Calculated properties

formula  system  theory  remark  result
Al<sub>2</sub>O<sub>3</sub> on In<sub>3</sub>GaZn<sub>2</sub>O<sub>8</sub> (both amorphous)  Al atom (bonded to 4 O at 1.72 to 1.84 Å; 2.1 Å from the defect's centre; 1.9 Å into the amorphous Al2O3 from the interface) at an O vacancy (charge 0; 0.1 Å into the amorphous In3GaZn2O8 from the interface) in a stack  HSE06 ΔSCF  atoms' shifts narrowly missed their lab check; one small model of the interface; not converged with the cell's size; the frozen core made Al's shifts 12% off in test molecules  Al 2p BE shift (reference: mean peak position inside the amorphous Al<sub>2</sub>O<sub>3</sub>, defect absent) 0.01 eV
Rh(EtCp)(cod) adsorbed on Rh(211)  cod: 1,5-cyclooctadiene  rev-vdW-DF2  this method missed its lab check on binding energies; some starts fell apart, so it may be short-lived  harmonic Gibbs free energy of adsorption at 10 Pa and 200 °C -1.89 eV; harmonic Gibbs free energy of adsorption at 10 Pa and 300 °C -1.58 eV; harmonic Gibbs free energy of adsorption at 10 Pa and 400 °C -1.28 eV
AlHCl adsorbed on Cu(111)  -  RPBE//rev-vdW-DF2  the same calculation in rev-vdW-DF2 missed its lab check  E<sub>f</sub> relative to Al(s) and HCl(g) -1.25 eV
tricarbonyl(1,3-cyclohexadiene)ruthenium adsorbed on Mo(110), with half a layer of O in threefold hollows (2×1)  intact molecule, surface coverage 0.89 nm^-2  r2SCAN+rVV10  at best metastable, as a reacted form is lower in r2SCAN+rVV10  sum of the net atomic Bader charges over the adsorbate -1.21 e; Φ(with adsorbate) − Φ(without adsorbate) -1.07 eV
wurtzite AlN with 8.33% Ca and 8.33% Zr on the cation sublattice  relaxed lattice parameters and positions (zero stress), one Al<sub>40</sub>Ca<sub>4</sub>Zr<sub>4</sub>N<sub>48</sub> SQS, no configurational averaging  r2SCAN+rVV10  -  effective coordination number of nitrogen 3.7; average bond length of N 1.918 Å
bare Ru(0001)  reaction Ru(tmm)(CO)3 → C7H5O3Ru* + H* (by C-H scission; Ru(tmm)(CO)3 = tricarbonyl(trimethylenemethane)ruthenium) at a full inhibitor layer of HCOOH (bound by HCOOH → CHO2* + ½ H2; 7.6 per nm²), 1.57 nm² cell  r2SCAN+rVV10  an unconfirmed saddle; the inhibitors move aside, over an unknown barrier  reacting C-H distance at the transition state 1.60 Å; reacting H-Ru distance at the transition state 2.42 Å; reacting C-Ru distance at the transition state 1.98 Å
non-crystalline In–Ga–Zn oxide with [In]:[Ga]:[Zn] = 1:2:1  Ga atom (neighbours O at 1.82, 1.83, 1.91 and 1.94 Å; nearest metal Zn at 3.16 Å), defect-free, melt-quenched sample 4  LAK ΔSCF on r2SCAN geometries  not checked against measurements; a learned potential made the glass  Ga 2p core-level shift (CLS) from the mean Ga binding energy in the pristine film 0.33 eV
reaction NbFCl(g) + e⁻ → NbF⁺(g) + Cl(g) + 2e⁻  -  PBE0-D3(BJ)//ωB97X-D3(BJ)  not checked against measurements  0 K thermochemical limit for the reaction 12.43 eV
a-Al<sub>2</sub>O<sub>3</sub> functionalized with OH at 7.2 groups/nm²  Al atom (bonded to O and 2 C, and to O of the surface) of intact adsorbed AlMe2(OiPr), surface coverage 0.90 nm⁻²  r2SCAN on r2SCAN+rVV10 geometries  one small patch, and a learned potential made the glass; the surface is metastable, as it has a lower form; a bond of the surface opens  ground-state Bader charge of Al 2.37 e; Al Bader charge (core-hole state, incl. hole charge) 2.56 e; adsorbate Bader electron gain in the core-hole state (overstates charge transfer) 0.17
adsorbed layer of Cl atoms on Si-terminated NbSi<sub>2</sub>(10-12)  slab cell with a surface area of 1.53 nm²  rev-vdW-DF2  not checked against measurements; the surface itself rearranges  adlayer formation energy per adsorbate at 6.5/nm², with gas-phase Cl<sub>2</sub> as the reference state -2.17 eV; adlayer formation energy per adsorbate at 7.8/nm², with gas-phase Cl<sub>2</sub> as the reference state -2.02 eV; adlayer formation energy per adsorbate at 9.1/nm², with gas-phase Cl<sub>2</sub> as the reference state -1.93 eV; adlayer formation energy per adsorbate at 11.1/nm², with gas-phase Cl<sub>2</sub> as the reference state -1.78 eV
amorphous Ta<sub>2</sub>O<sub>5</sub> with 4.7 OH per 100 Å² of surface  bis(ethylcyclopentadienyl)ruthenium adsorbed on a full inhibitor layer of acetylacetone (enol) (bound by Hacac + OH* → C5H7O2* + H2O; 3.1 per nm²), in-plane cell area 1.27 nm²  transition-state theory on HSE06-D3(BJ)//r2SCAN+rVV10  not checked against measurements; crowded by its periodic images; one patch of a glass that a learned potential made; the slab has a lower form; with estimated vibrations  Arrhenius desorption activation energy of the intact molecule at 250 °C 0.83 eV; log10 of the molecular desorption rate constant in s⁻¹ at 150 °C 8.3; log10 of the molecular desorption rate constant in s⁻¹ at 250 °C 10.2; log10 of the molecular desorption rate constant in s⁻¹ at 350 °C 11.5
fully oxygen-covered TiN(111), with the O adatoms extending the N sublattice and a third of them carrying H  surface Ti atom (bonded to 3 O, and to 3 O of the adsorbate; 0.9 Å above the adsorbate-free surface's top heavy atom) beside intact adsorbed O3, surface coverage 1.08 nm⁻²  PBEsol ΔSCF on r2SCAN+rVV10 geometries  its lab check passed, but had no case like this; an idealized termination; at best metastable, as a reacted form is lower; a bond of the surface opens  Ti 2p3/2 chemical shift referenced to the substrate's own Ti 2p3/2 line 1.24 eV
the reaction CH3NH* → CH3N* + H* on Al-terminated θ-CuAl2(001)  -  rev-vdW-DF2  not checked against measurements  energy change of the surface reaction, each species adsorbed on its own -0.19 eV
tetragonal ZrO<sub>2</sub>:Ti (P42/nmc, Ti at 6.25% of cations)  on a (001) polar-phase template at +1% epitaxial strain, in its own energetically favored orientation, one Zr<sub>30</sub>Ti<sub>2</sub>O<sub>64</sub> quasirandom configuration  r2SCAN+rVV10  this method missed its lab check; the tetragonal cell is distorted, and is tetragonal only on average  energy relative to the polar orthorhombic Pca2_1 film 19.2 meV per formula unit
clean RuAl(110) slab  reacted InMe3 (split into CH3In (on Al and Ru) and 2 × CH3 (on Al and Ru)), surface coverage 1.00 nm⁻²  r2SCAN on r2SCAN+rVV10 geometries  other products may be lower  WF after adsorption 3.98 eV
gas-phase ion-pair formation e⁻ + ZnMe(SiCl3) → ZnMe⁺ + SiCl3⁻ + e⁻  -  PBE0-D3(BJ)//ωB97X-D3(BJ)  not checked against measurements  0 K thermochemical limit for the reaction 7.50 eV
amorphous InGaZnO4 (cooled at 3 K/ps)  Zn atom (neighbours O at 1.91, 1.92 and 1.96 Å; nearest metal In at 2.81 Å; 2.18 Å from the defect) at an O vacancy (charge +1; the missing O was bonded to 1 In, 1 Ga and 1 Zn; nearest metals In at 1.8 Å, Ga at 2.2 Å, Zn at 2.2 Å, Zn at 2.8 Å and Ga at 3.0 Å)  LAK on r2SCAN geometries  a learned potential made the glass; it may ionize in a larger cell; this form is never the stable one in HSE06  site-projected s spin magnetisation (PAW sphere) 0.029 electrons; p spin population ρ<sub>p</sub> inside the atom's PAW sphere 0.033 electrons; d-orbital spin population in the atom's PAW sphere 0.012 electrons
dissociative ionization of gaseous GaCl<sub>2</sub>(NH<sub>2</sub>) by electron impact to give GaCl<sub>2</sub> + NH<sub>2</sub>⁺ + 2 e⁻  -  B2GP-PLYP-D3(BJ)//ωB97X-D3(BJ)  not checked against measurements  0 K thermochemical limit for the reaction 14.77 eV
non-crystalline In–Ga–Zn oxide with [In]:[Ga]:[Zn] = 10:1:1  In atom (bonded to 5 O and 1 H; to 6 O without the defect; 2.08 Å from the defect) at an O vacancy holding one H (charge +1; as H on metal; the missing O was bonded to 4 In; nearest metals In at 2.0 Å, In at 2.3 Å, In at 2.6 Å, In at 2.7 Å and Ga at 3.4 Å)  HSE06 on r2SCAN geometries  such values missed their lab check, which had only other elements; a learned potential made the glass  indium-115 quadrupolar coupling C_Q -97 MHz
reaction IrFCl₂(g) → IrCl₂(g) + F(g)  -  PBE0-D3(BJ)//ωB97X-D3(BJ)  not checked against measurements  bond dissociation energy D_0 3.21 eV
Br atom loss from gas-phase GaH<sub>2</sub>Br⁻ to give GaH<sub>2</sub>⁻  -  ωB97M-V//ωB97X-D3(BJ)  not checked against measurements  ΔE<sub>diss</sub>(0 K) 3.50 eV
amorphous In2O3  In atom (neighbours O at 2.04, 2.06, 2.12, 2.19 and 2.43 Å; nearest metal In at 3.13 Å; 2.64 Å from the defect) at an O vacancy (charge +2; the missing O was bonded to 4 In; nearest metals In at 2.5 Å, In at 2.6 Å, In at 2.6 Å, In at 2.8 Å and In at 3.3 Å)  HSE06 on r2SCAN geometries  such values missed their lab check, which had only other elements; a learned potential made the glass  indium-115 quadrupolar coupling C_Q -338 MHz; asymmetry parameter η of the electric field gradient tensor 0.75
the gas-phase dissociation FeCpH(CO)2 → FeCpH(CO) + CO  -  PBE0-D3(BJ)//ωB97X-D3(BJ)  not checked against measurements  bond dissociation energy D_0 1.71 eV
Si  nearest-neighbor N<sub>i</sub>–As<sub>Si</sub> pair, charge +1, spin 1/2, about C1 symmetry, nucleus: N with 3 Si at 1.74 to 1.79 Å, part of the defect, 1.74 Å from the atom with the most spin  r2SCAN on HSE06 geometries  this charge is never the stable one  quadrupolar coupling constant C<sub>Q</sub> for nitrogen-14 -2.33 MHz; spin-up minus spin-down electron count in the atom's Voronoi cell 0.024 electrons